DFT results

Task: estimate the r²SCAN molecular dynamics result for one impact of a neutral 50 eV Ar atom on initially adsorbate-free p(2×2) asymmetric-dimer Si(100) slab with F added at an areal density of 13.5 nm⁻² (incident at 55° from the normal, on a line that passes 1.98 Å from F 1.0 Å above the top and 0.81 Å from F 0.9 Å above the top, slab at 0 K, at the moment of the greatest force on the projectile) (remark: the slab is thin for this impact; one trajectory, not a mean).
Answer: depth of the projectile (below the host's highest atom, negative above it) -1.61 Å